First-principles data

amorphous In-Ga-Zn oxide (In:Ga:Zn = 4:1:1), O atom (neighbours In at 2.09 Å (which has 4 O), In at 2.14 Å (5 O), In at 2.19 Å (5 O), In at 2.29 Å (6 O); 2.28 Å from the defect) at an O vacancy (charge +2; the missing O was bonded to 4 In; nearest metals In at 2.2 Å, In at 2.4 Å, In at 2.5 Å, In at 2.7 Å and In at 3.6 Å) by DFT (r2SCAN) (remark: not checked against measurements; a learned potential made the glass; without the cell's charged background, about 0.2 eV higher per unit of positive charge; with the core hole its sign may differ) -> initial-state chemical shift of the O 1s binding energy from its mean in the defect-free film 1.06 eV, O 1s BE shift (initial state only, same atom, defective minus pristine) 0.92 eV
indium zinc oxide (amorphous, 1 In per 1 Zn), O atom (bonded to 3 In and 1 Zn; 3.36 Å from the defect) at an O vacancy with one H 2.3 Å away (charge -1; as H on metal; the missing O was bonded to 1 In and 3 Zn; the metals nearest to the vacant site are In at 1.5 Å, Zn at 1.7 Å, Zn at 1.9 Å, Zn at 2.4 Å and Zn at 3.4 Å) by DFT (r2SCAN) (remark: not checked against measurements; a learned potential made the glass; it may ionize in a larger cell; metals trap two of the electrons, and in HSE06 such forms are almost never as stable as charge +1; without the cell's charged background, about 0.2 eV higher per unit of positive charge; with the core hole its sign may differ) -> initial-state chemical shift of the O 1s binding energy from its mean in the defect-free film 0.28 eV, O 1s BE shift (initial state only, same atom, defective minus pristine) -0.03 eV
a-InGaZnO (In:Ga:Zn = 2:3:1), O atom (bonded to 3 In and 1 Zn; 3.14 Å from the defect) at an O vacancy (charge +2; the missing O was bonded to 2 In and 2 Ga; nearest metals Ga at 2.4 Å, In at 2.5 Å, Ga at 2.6 Å, In at 2.9 Å and In at 3.6 Å) by DFT (r2SCAN) (remark: not checked against measurements; a learned potential made the glass; without the cell's charged background, about 0.2 eV higher per unit of positive charge; with the core hole its sign may differ) -> initial-state chemical shift of the O 1s binding energy from its mean in the defect-free film 0.07 eV, O 1s BE shift (initial state only, same atom, defective minus pristine) 0.26 eV
a-InGaZnO (In:Ga:Zn = 1:2:1), O atom (bonded to 2 Ga and 1 Zn; 2.67 Å from the defect) at an O vacancy (charge +2; the missing O was bonded to 2 Ga and 1 Zn; nearest metals Ga at 2.5 Å, Zn at 2.7 Å, Ga at 2.7 Å, Ga at 2.9 Å and Ga at 3.1 Å) by DFT (r2SCAN) (remark: not checked against measurements; a learned potential made the glass; without the cell's charged background, about 0.2 eV higher per unit of positive charge; with the core hole its sign may differ) -> initial-state chemical shift of the O 1s binding energy from its mean in the defect-free film 0.52 eV, O 1s BE shift (initial state only, same atom, defective minus pristine) 0.44 eV
gallium zinc oxide (amorphous, 5 Ga per 1 Zn), O atom (bonded to 3 Ga; 2.47 Å from the defect) at an O vacancy with one H 2.1 Å away (charge -1; as H on metal; the missing O was bonded to 3 Ga; the metals nearest to the vacant site are Ga at 1.5 Å, Ga at 1.7 Å, Ga at 2.5 Å, Ga at 3.5 Å and Zn at 3.5 Å) by DFT (r2SCAN) (remark: not checked against measurements; a learned potential made the glass; metals trap two of the electrons; without the cell's charged background, about 0.2 eV higher per unit of positive charge; with the core hole its sign may differ) -> initial-state chemical shift of the O 1s binding energy from its mean in the defect-free film -0.85 eV, O 1s BE shift (initial state only, same atom, defective minus pristine) -0.42 eV
a-InGaZnO (In:Ga:Zn = 3:1:2), O atom (bonded to 1 In, 1 Ga and 2 Zn; 3.62 Å from the defect) at an O vacancy (charge +2; the missing O was bonded to 2 In and 1 Zn; nearest metals Zn at 2.2 Å, In at 2.6 Å, In at 2.6 Å, Zn at 2.9 Å and In at 3.1 Å) by DFT (r2SCAN) (remark: not checked against measurements; a learned potential made the glass; without the cell's charged background, about 0.2 eV higher per unit of positive charge; with the core hole its sign may differ) -> initial-state chemical shift of the O 1s binding energy from its mean in the defect-free film 0.50 eV, O 1s BE shift (initial state only, same atom, defective minus pristine) 0.10 eV
amorphous InGaZnO4 of low density (5.24 g/cm³), O atom (bonded to 2 In and 1 Ga; 2.86 Å from the defect) at an O vacancy with one H 2.8 Å away (charge -1; as H on metal; the missing O was bonded to 2 Ga and 2 Zn; the metals nearest to the vacant site are Ga at 1.5 Å, Ga at 1.6 Å, Zn at 2.5 Å, Zn at 2.8 Å and Ga at 3.6 Å) by DFT (r2SCAN) (remark: not checked against measurements; a learned potential made the glass; metals trap two of the electrons, and in HSE06 such forms are almost never as stable as charge +1; without the cell's charged background, about 0.2 eV higher per unit of positive charge; with the core hole its sign may differ) -> initial-state chemical shift of the O 1s binding energy from its mean in the defect-free film -0.28 eV, O 1s BE shift (initial state only, same atom, defective minus pristine) -0.24 eV
a-InGaZnO (In:Ga:Zn = 10:1:1), O atom (bonded to 1 In and 3 Zn; 3.45 Å from the defect) at an O vacancy (charge 0; the missing O was bonded to 3 In and 1 Zn; nearest metals In at 2.1 Å, In at 2.1 Å, Zn at 2.6 Å, In at 2.9 Å and Zn at 3.7 Å) by DFT (r2SCAN) (remark: not checked against measurements; a learned potential made the glass; with the core hole its sign may differ) -> initial-state chemical shift of the O 1s binding energy from its mean in the defect-free film 0.00 eV, O 1s BE shift (initial state only, same atom, defective minus pristine) 0.12 eV
a-InGaZnO (In:Ga:Zn = 3:2:1), O atom (bonded to 2 Ga and 1 Zn; 2.72 Å from the defect) at an O vacancy (charge 0; the missing O was bonded to 1 Ga and 3 Zn; nearest metals Zn at 1.6 Å, Ga at 1.7 Å, Zn at 2.3 Å, Zn at 2.5 Å and In at 3.2 Å) by DFT (r2SCAN) (remark: not checked against measurements; a learned potential made the glass; with the core hole its sign may differ) -> initial-state chemical shift of the O 1s binding energy from its mean in the defect-free film 0.28 eV, O 1s BE shift (initial state only, same atom, defective minus pristine) -0.01 eV
a-InGaZnO (In:Ga:Zn = 1:4:1), O atom (neighbours Ga at 1.85 Å (which has 4 O), Zn at 1.98 Å (4 O), In at 2.11 Å (6 O); 2.54 Å from the defect) at an O vacancy holding one H (charge +1; as H on metal; the missing O was bonded to 2 Ga and 1 Zn; nearest metals Ga at 1.9 Å, Ga at 1.9 Å, Zn at 2.3 Å, Zn at 3.6 Å and Zn at 3.7 Å) by DFT (r2SCAN) (remark: not checked against measurements; a learned potential made the glass; without the cell's charged background, about 0.2 eV higher per unit of positive charge; with the core hole its sign may differ) -> initial-state chemical shift of the O 1s binding energy from its mean in the defect-free film -0.15 eV, O 1s BE shift (initial state only, same atom, defective minus pristine) 0.61 eV
indium gallium oxide (amorphous, 1 In per 2 Ga), O atom (bonded to 2 In and 1 Ga; 2.77 Å from the defect) at interstitial H (charge -1; as H on metal; nearest metals Ga at 1.6 Å, Ga at 2.0 Å, Ga at 2.9 Å, Ga at 3.0 Å and In at 3.1 Å) by DFT (r2SCAN) (remark: not checked against measurements; a learned potential made the glass; usually not the lowest form at this charge; without the cell's charged background, about 0.2 eV higher per unit of positive charge; with the core hole its sign may differ) -> initial-state chemical shift of the O 1s binding energy from its mean in the defect-free film -0.47 eV, O 1s BE shift (initial state only, same atom, defective minus pristine) -0.19 eV
gallium zinc oxide (amorphous, 1 Ga per 2 Zn), O atom (bonded to 1 Ga and 2 Zn; 2.88 Å from the defect) at interstitial H (charge -1; as a hydroxyl; nearest metals Ga at 2.4 Å, Ga at 2.6 Å, Zn at 2.6 Å, Zn at 2.8 Å and Zn at 3.0 Å) by DFT (r2SCAN) (remark: not checked against measurements; a learned potential made the glass; metals trap two of the electrons, and in HSE06 such forms are almost never as stable as charge +1; without the cell's charged background, about 0.2 eV higher per unit of positive charge; with the core hole its sign may differ) -> initial-state chemical shift of the O 1s binding energy from its mean in the defect-free film -0.19 eV, O 1s BE shift (initial state only, same atom, defective minus pristine) 0.04 eV
amorphous In-Ga-Zn oxide (In:Ga:Zn = 3:1:1), O atom (bonded to 3 In and 1 Zn; 2.70 Å from the defect) at an O vacancy holding one H (charge -1; as H on metal; the missing O was bonded to 4 In; nearest metals In at 2.1 Å, In at 2.1 Å, In at 2.5 Å, In at 2.6 Å and In at 2.8 Å) by DFT (r2SCAN) (remark: not checked against measurements; a learned potential made the glass; it may ionize in a larger cell; metals trap two of the electrons, and in HSE06 such forms are almost never as stable as charge +1; without the cell's charged background, about 0.2 eV higher per unit of positive charge; with the core hole its sign may differ) -> initial-state chemical shift of the O 1s binding energy from its mean in the defect-free film 0.36 eV, O 1s BE shift (initial state only, same atom, defective minus pristine) 0.08 eV
gallium zinc oxide (amorphous, 1 Ga per 1 Zn), O atom (bonded to 1 Ga and 2 Zn; 3.05 Å from the defect) at an O vacancy (charge +2; the missing O was bonded to 1 Ga and 3 Zn; nearest metals Ga at 2.2 Å, Zn at 2.7 Å, Zn at 2.8 Å, Zn at 2.8 Å and Zn at 3.1 Å) by DFT (r2SCAN) (remark: not checked against measurements; a learned potential made the glass; includes a lasting rearrangement of the glass; without the cell's charged background, about 0.2 eV higher per unit of positive charge; with the core hole its sign may differ) -> initial-state chemical shift of the O 1s binding energy from its mean in the defect-free film -0.50 eV, O 1s BE shift (initial state only, same atom, defective minus pristine) -0.03 eV
glassy In2O3, O atom (bonded to 3 In; 3.39 Å from the defect) at interstitial H (charge -1; as H on metal; nearest metals In at 1.7 Å, In at 2.2 Å, In at 2.6 Å, In at 2.8 Å and In at 2.9 Å) by DFT (r2SCAN) (remark: not checked against measurements; a learned potential made the glass; usually not the lowest form at this charge; without the cell's charged background, about 0.2 eV higher per unit of positive charge; with the core hole its sign may differ) -> initial-state chemical shift of the O 1s binding energy from its mean in the defect-free film 0.11 eV, O 1s BE shift (initial state only, same atom, defective minus pristine) 0.14 eV
a-InGaZnO (In:Ga:Zn = 2:1:2), O atom (bonded to 2 In and 1 Zn; 1.71 Å from the defect) at interstitial H (charge -1; as a hydroxyl; nearest metals Zn at 2.5 Å, In at 2.7 Å, In at 2.8 Å, In at 3.0 Å and Zn at 3.1 Å) by DFT (r2SCAN) (remark: not checked against measurements; a learned potential made the glass; metals trap two of the electrons, and in HSE06 such forms are almost never as stable as charge +1; includes a lasting rearrangement of the glass; without the cell's charged background, about 0.2 eV higher per unit of positive charge; with the core hole its sign may differ) -> initial-state chemical shift of the O 1s binding energy from its mean in the defect-free film -0.03 eV, O 1s BE shift (initial state only, same atom, defective minus pristine) 0.31 eV
a-InGaZnO (In:Ga:Zn = 5:1:3), O atom (bonded to 1 In and 3 Zn; 3.32 Å from the defect) at an O vacancy holding one H (charge +1; as H on metal; the missing O was bonded to 2 In and 2 Zn; nearest metals Zn at 1.8 Å, In at 2.2 Å, In at 2.2 Å, Zn at 2.9 Å and Zn at 3.5 Å) by DFT (r2SCAN) (remark: not checked against measurements; a learned potential made the glass; without the cell's charged background, about 0.2 eV higher per unit of positive charge; with the core hole its sign may differ) -> initial-state chemical shift of the O 1s binding energy from its mean in the defect-free film 0.00 eV, O 1s BE shift (initial state only, same atom, defective minus pristine) 0.03 eV
a-InGaZnO (In:Ga:Zn = 1:1:4), O atom (bonded to 1 In and 2 Zn; 2.72 Å from the defect) at interstitial H (charge +1; as a hydroxyl; nearest metals Zn at 2.4 Å, Ga at 2.4 Å, Zn at 2.6 Å, In at 2.7 Å and Ga at 3.3 Å) by DFT (r2SCAN) (remark: not checked against measurements; a learned potential made the glass; includes a lasting rearrangement of the glass; without the cell's charged background, about 0.2 eV higher per unit of positive charge; with the core hole its sign may differ) -> initial-state chemical shift of the O 1s binding energy from its mean in the defect-free film -0.48 eV, O 1s BE shift (initial state only, same atom, defective minus pristine) -0.43 eV
indium zinc oxide (amorphous, 1 In per 5 Zn), O atom (bonded to 1 In and 3 Zn; to 2 In and 2 Zn without the defect; 1.85 Å from the defect) at interstitial H (charge -1; as a hydroxyl; nearest metals Zn at 2.3 Å, Zn at 2.5 Å, Zn at 2.5 Å, Zn at 2.5 Å and In at 2.8 Å) by DFT (r2SCAN) (remark: not checked against measurements; a learned potential made the glass; it may ionize in a larger cell; metals trap two of the electrons, and in HSE06 such forms are almost never as stable as charge +1; includes a lasting rearrangement of the glass; without the cell's charged background, about 0.2 eV higher per unit of positive charge; with the core hole its sign may differ) -> initial-state chemical shift of the O 1s binding energy from its mean in the defect-free film -0.73 eV, O 1s BE shift (initial state only, same atom, defective minus pristine) -0.52 eV
gallium zinc oxide (amorphous, 2 Ga per 1 Zn), O atom (bonded to 3 Ga; 2.49 Å from the defect) at an O vacancy with one H 2.0 Å away (charge -1; as H on metal; the missing O was bonded to 2 Ga and 2 Zn; the metals nearest to the vacant site are Ga at 1.5 Å, Zn at 1.6 Å, Ga at 2.0 Å, Zn at 2.7 Å and Zn at 2.8 Å) by DFT (r2SCAN) (remark: not checked against measurements; a learned potential made the glass; metals trap two of the electrons; without the cell's charged background, about 0.2 eV higher per unit of positive charge; with the core hole its sign may differ) -> initial-state chemical shift of the O 1s binding energy from its mean in the defect-free film -0.53 eV, O 1s BE shift (initial state only, same atom, defective minus pristine) -0.15 eV
indium zinc oxide (amorphous, 1 In per 2 Zn), O atom (bonded to 1 In and 3 Zn; 2.90 Å from the defect) at interstitial H (charge +1; as a hydroxyl; nearest metals Zn at 2.5 Å, Zn at 2.6 Å, Zn at 2.6 Å, Zn at 2.7 Å and Zn at 2.9 Å) by DFT (r2SCAN) (remark: not checked against measurements; a learned potential made the glass; without the cell's charged background, about 0.2 eV higher per unit of positive charge; with the core hole its sign may differ) -> initial-state chemical shift of the O 1s binding energy from its mean in the defect-free film -0.05 eV, O 1s BE shift (initial state only, same atom, defective minus pristine) 0.06 eV
indium gallium oxide (amorphous, 3 In per 1 Ga), O atom (bonded to 3 In and 1 Ga; 3.95 Å from the defect) at interstitial H (charge +1; as a hydroxyl; nearest metals In at 2.7 Å, In at 2.7 Å, In at 2.8 Å, In at 2.9 Å and In at 3.0 Å) by DFT (r2SCAN) (remark: not checked against measurements; a learned potential made the glass; includes a lasting rearrangement of the glass; without the cell's charged background, about 0.2 eV higher per unit of positive charge; with the core hole its sign may differ) -> initial-state chemical shift of the O 1s binding energy from its mean in the defect-free film 0.27 eV, O 1s BE shift (initial state only, same atom, defective minus pristine) 0.31 eV
indium gallium oxide (amorphous, 2 In per 1 Ga), O atom (bonded to 1 In and 2 Ga; 2.67 Å from the defect) at interstitial H (charge -1; as H on metal; nearest metals Ga at 1.7 Å, In at 2.2 Å, In at 2.8 Å, Ga at 2.9 Å and Ga at 3.1 Å) by DFT (r2SCAN) (remark: not checked against measurements; a learned potential made the glass; the structure isn't a minimum in HSE06; usually not the lowest form at this charge; without the cell's charged background, about 0.2 eV higher per unit of positive charge; with the core hole its sign may differ) -> initial-state chemical shift of the O 1s binding energy from its mean in the defect-free film -0.12 eV, O 1s BE shift (initial state only, same atom, defective minus pristine) -0.24 eV
indium zinc oxide (amorphous, 2 In per 1 Zn), O atom (bonded to 3 In and 1 Zn; 3.20 Å from the defect) at an O vacancy holding two H (charge 0; as two H on metals; the missing O was bonded to 4 In; nearest metals In at 1.9 Å, In at 2.1 Å, In at 2.4 Å, In at 2.6 Å and In at 3.4 Å) by DFT (r2SCAN) (remark: not checked against measurements; a learned potential made the glass; with the core hole its sign may differ) -> initial-state chemical shift of the O 1s binding energy from its mean in the defect-free film -0.10 eV, O 1s BE shift (initial state only, same atom, defective minus pristine) -0.07 eV